First-principles data

Within r2SCAN meta-GGA, Cs4BSe2I3 (C2/m) is found to have an energy of formation of -1.35 eV/atom.

IrAsTe (Pca2₁, No. 29) was studied in r2SCAN meta-GGA, where its energy of formation equals -0.51 eV/atom.

Within r2SCAN+rVV10, UMn₆Sn₆ (P6/mmm, No. 191) is found to have an energy of formation of -0.13 eV/atom.

Experiment gives VO (Fm-3m) a formation enthalpy of -418.4 kJ/mol (298 K). vanadium monoxide (P6̄m2, No. 187) was studied in r2SCAN+U+rVV10, where its energy of formation equals -2.11 eV/atom.

CaGd₂B₆C₃ (R3̄m, No. 166) was studied in r2SCAN meta-GGA, where its energy of formation equals -0.45 eV/atom.

Within r2SCAN+U, cobalt manganite (I4₁/a, No. 88) is found to have an energy of formation of -1.83 eV/atom.

Within r2SCAN+rVV10, Cs₂AuScBr₆ (I4/mmm, No. 139) is found to have an energy of formation of -1.61 eV/atom.

strontium magnesium niobate (P3̄c1, No. 165) was studied in r2SCAN meta-GGA, where its energy of formation equals -3.22 eV/atom.